DFT results

| formula | space group | method | remark | electron effective mass m* [m_e] |
|---|---|---|---|---|
| Be3 Hg1 S1 Te3 | #38 | hybrid DFT (HSE06) | - | 0.16 |
| Ca2 Li1 N1 Te1 | #123 | DFT (r2SCAN) | - | 0.32 |
| Cd1 Rh1 Sc1 Zn3 | #160 | mBEEF | - | 0.97 |
| Cl6 Li2 Rb1 Y1 | #148 | DFT (PBEsol) | doubtful | 2.00 |
| Pb1 Te3 Zn2 | #44 | DFT (r2SCAN) | - | 0.50 |
| Cr4 S7 Se1 | #8 | rVV10 | doubtful: the gap is so narrow that the bands may be inverted | 1.34 |
| Pb1 S1 Se1 Sn1 | #11 | hybrid DFT (HSE06) | doubtful | 0.16 |
| Ag2 I4 Mg1 | #111 | TM | - | 0.26 |